1. YScS3 [Pnma], (121) surface, ending in S over 2 S, from the bulk band edges: r2SCAN valence band maximum below the vacuum level 6.18 eV
2. ordered Mg0.8Cd0.2Te(10-10) slab [P3m1], Mg5Te5 termination above Mg3Cd2Te5, from the bulk band edges: r2SCAN+rVV10 valence band maximum below the vacuum level 5.81 eV
3. Ag2MnO4Zn(11-1) slab [P2/m], O termination above O and Ag2ZnMn, from the bulk band edges: HSE06 valence band maximum below the vacuum level 5.97 eV
4. Mg(NO3)2 (magnesium nitrate) [Pa-3], (100) surface plane, a half-occupied layer of Mg termination above O, from the bulk band edges: r2SCAN valence band maximum below the vacuum level 8.39 eV
5. half-Heusler RhSnTa(331) slab, a half-occupied layer of Ta termination above Rh, from the bulk band edges: HSE06 valence band maximum below the vacuum level 5.35 eV
6. BiFMoO4(001) slab [C2/m], Bi termination above O2F, from the bulk band edges: r2SCAN valence band maximum below the vacuum level 6.98 eV
7. YScO3 (yttrium scandate) [R-3], (0001) surface plane, Y termination above 3 O, from the bulk band edges: r2SCAN valence band maximum below the vacuum level 3.94 eV
8. CuLu3O6(012) slab [P-1], O termination above O and LuO, from the bulk band edges: r2SCAN valence band maximum below the vacuum level 6.38 eV
9. Ba3CaO9Ru2(01-11) slab [P-3m1], CaRu2O6 termination above O, from the bulk band edges: r2SCAN valence band maximum below the vacuum level 5.14 eV
10. Ba3HfO9Sn2(10-10) slab [P-3m1], a half-occupied layer of O termination above BaSnO, 2 O and BaHfO, from the bulk band edges: r2SCAN valence band maximum below the vacuum level 6.40 eV
11. monoclinic MoO6Y2(010) slab, 2 O termination above 2 O, 2 O and Y, from the bulk band edges: HSE06 valence band maximum below the vacuum level 7.84 eV
12. orthorhombic Ge3Ru2(010) slab, 2 Ge termination above 2 Ru, from the bulk band edges: HSE06 valence band maximum below the vacuum level 4.08 eV
13. Gd5La3O12(011) slab [I2_12_12_1], O termination above GdO2 and 2 La, from the bulk band edges: r2SCAN valence band maximum below the vacuum level 4.53 eV
14. zircon-type YAsO4 [I41/amd], (110) surface, ending in 2 O over YAs, from the bulk band edges: HSE06 valence band maximum below the vacuum level 9.24 eV
15. Au3Sb4Y3(211) slab [I-43d], Sb termination above Y, from the bulk band edges: r2SCAN valence band maximum below the vacuum level 4.50 eV
16. cubic GeTe [Fm-3m], (110) surface, ending in GeTe over GeTe, from the bulk band edges: r2SCAN+rVV10 valence band maximum below the vacuum level 4.26 eV
17. K2NiF4-type calcium orthogermanate(001) slab [I4/mmm], O termination above Ca, from the bulk band edges: r2SCAN valence band maximum below the vacuum level 4.62 eV
18. Ba3Bi2O16P4(110) slab [C2/c], O (out of 3 O) termination above 2 O (out of 3 O) and Ba, from the bulk band edges: HSE06 valence band maximum below the vacuum level 7.25 eV
19. O8Sr6Ti(100) slab [Fm-3m], O termination above Sr4O2, from the bulk band edges: r2SCAN valence band maximum below the vacuum level 3.93 eV
20. half-Heusler AlLiSi(100) slab, LiAl termination above Si, from the bulk band edges: HSE06 valence band maximum below the vacuum level 3.48 eV
21. BiGaO6Sr2(101) slab [I4/m], a half-occupied layer of Ga termination above O, from the bulk band edges: HSE06 valence band maximum below the vacuum level 6.24 eV
22. ordered GeTe0.8Se0.2(31-2) slab [C2/m], Ge5Te4Se termination above Ge5Te4Se, from the bulk band edges: r2SCAN+rVV10 valence band maximum below the vacuum level 4.06 eV
23. Ba2MnO6Ta(001) slab [I4/mmm], MnTaO4 termination above O, from the bulk band edges: HSE06 valence band maximum below the vacuum level 6.37 eV
24. LaInO3 (lanthanum indate) [P6_3cm], (21-30) surface plane, In0.5O (out of LaInO3) termination above a half-occupied layer of O, LaIn0.5O (out of LaInO), a half-occupied layer of O and LaInO3, from the bulk band edges: r2SCAN valence band maximum below the vacuum level 5.75 eV
25. BaSr3S4 [P4/mmm], (110) surface, ending in BaSr3S4 over BaSr3S4, from the bulk band edges: HSE06 valence band maximum below the vacuum level 5.07 eV
26. BNOSr(10-2) slab [P2_1/c], O termination above B, from the bulk band edges: HSE06 valence band maximum below the vacuum level 5.39 eV
27. In2Se5(010) slab [Cc], Se termination above Se and Se, from the bulk band edges: r2SCAN+rVV10 valence band maximum below the vacuum level 5.42 eV
28. YCrO3 [Pnma], (100) surface, ending in 2 O over Y, from the bulk band edges: HSE06 valence band maximum below the vacuum level 6.43 eV
29. AlCNSi(11-20) slab [P3m1], AlCNSi termination above AlCNSi, from the bulk band edges: r2SCAN valence band maximum below the vacuum level 5.78 eV
30. CaAlF5 (calcium pentafluoroaluminate) [P2_1/c], (011) surface plane, a half-occupied layer of F termination above F, from the bulk band edges: r2SCAN valence band maximum below the vacuum level 9.78 eV
31. Lu2Cu(SO4)2(TeO3)2 [P-1], (010) surface, ending in O over 2 O, from the bulk band edges: r2SCAN valence band maximum below the vacuum level 6.54 eV
32. Cu2FO4P(001) slab [C2/c], a half-occupied layer of Cu termination above OF, 2 O, Cu, O, P, P, O, Cu, 2 O, OF and 2 Cu, from the bulk band edges: r2SCAN valence band maximum below the vacuum level 6.85 eV